First-principles data

| Compound | Symmetry | System | Method | Remark | Lattice thermal conductivity along the a axis within a single 100 nm grain [W/m-K] | Single-grain lattice thermal conductivity κl (b axis, 100 nm grain) [W/m-K] | Lattice thermal conductivity κL of an individual 100 nm crystallite along the c axis [W/m-K] |
|---|---|---|---|---|---|---|---|
| NaNdO2 | I41/amd | 300 K | r2SCAN | - | 3.6 | 3.6 | 3.7 |
| Zr(PO4)F | C2/c | 300 K | r2SCAN | - | 5.0 | 1.4 | 4.8 |
| K2NiF4-type Ca2SiO4 | I4/mmm | at 600 K | r2SCAN | - | 7.4 | 7.4 | 4.8 |
| MgGa2GeO6 | C2/c | 300 K | r2SCAN | - | 2.9 | 2.0 | 2.5 |
| Rb2CeSc2S6 | C2/m | 600 K | r2SCAN+rVV10 | - | 1.1 | 1.1 | 0.67 |
| Mg2Ni3O8 | C2/m | 600 K | r2SCAN+U | - | 5.5 | 9.7 | 9.5 |
| Li2In2SiS6 | Cc | 300 K | r2SCAN | - | 1.4 | 1.0 | 1.5 |
| CaMn(CO3)2 | R-3 | at 600 K | r2SCAN+U | - | 2.3 | 2.3 | 1.9 |
| Na3Ca3InP4 | P63mc | 300 K | r2SCAN | - | 0.83 | 0.83 | 1.1 |
| ordered CdSe0.5S0.5 | P-4m2 | 300 K | r2SCAN+rVV10 | - | 3.4 | 3.4 | 2.9 |
| SrIn2Se2S2 | Cccm | 600 K | r2SCAN+rVV10 | - | 1.3 | 0.71 | 0.69 |
| BaSnS3 | Pnma | 300 K | r2SCAN+rVV10 | - | 1.5 | 2.8 | 1.4 |
| Ba2Sr2BiSbO | I4mm | 300 K | r2SCAN+rVV10 | - | 1.5 | 1.5 | 0.53 |
| Zn2SnSiN4 | I-4 | 600 K | r2SCAN | - | 8.3 | 8.3 | 7.9 |
| Sc4N2S3 | C2/m | 600 K | r2SCAN | - | 2.6 | 4.8 | 2.7 |
| AuSbO3 | C2/m | 600 K | r2SCAN | - | 5.0 | 3.5 | 4.8 |
| Ag2FeSnSe4 | Pmn21 | 300 K | r2SCAN+rVV10 | - | 0.73 | 0.44 | 0.60 |
| V2Se9 | C2/c | 300 K | r2SCAN+rVV10 | - | 1.7 | 0.31 | 1.3 |
| Cs2Ba2US6 | C2/m | 300 K | r2SCAN+rVV10 | - | 1.1 | 1.1 | 0.79 |
| orthorhombic Bi2MoO6 | - | 300 K | r2SCAN | - | 1.6 | 0.98 | 1.9 |
| FePO4·H2O | C2/c | 300 K | r2SCAN+U | - | 5.2 | 4.7 | 4.2 |
| MgMnGa4Se8 | P-4 | 300 K | r2SCAN+rVV10 | - | 2.8 | 2.8 | 3.8 |
| FeGaRuO6 | P-31c | 300 K | r2SCAN+U | metallic, and in good metals electrons carry most of the heat; the lattice part leaves out scattering by electrons, so may be too high | 3.9 | 3.9 | 3.3 |
| CuTa2O6 | P-1 | 600 K | r2SCAN | - | 4.7 | 4.0 | 3.6 |
| PtSnSe4 | P2/m | 300 K | r2SCAN+rVV10 | - | 10 | 12 | 0.74 |
| CrSBr | Pmmn | 600 K | r2SCAN+rVV10 | - | 7.0 | 3.8 | 0.38 |
| Al2S3 | I41/amd | at 300 K | r2SCAN | - | 3.9 | 3.9 | 3.1 |
| Y3In3HfSe8 | R-3m | 300 K | r2SCAN+rVV10 | - | 0.84 | 0.84 | 0.41 |
| K3Ni2F7 | I4/mmm | at 300 K | r2SCAN+U | - | 2.9 | 2.9 | 1.2 |
| BaIn2Si3O10 | P21/m | at 600 K | r2SCAN | - | 1.7 | 1.7 | 1.9 |
| LaOBr | P4/nmm | 600 K | r2SCAN | - | 2.8 | 2.8 | 0.85 |
| PbAs2O4 | P21/c | 300 K | r2SCAN | - | 0.89 | 0.76 | 0.91 |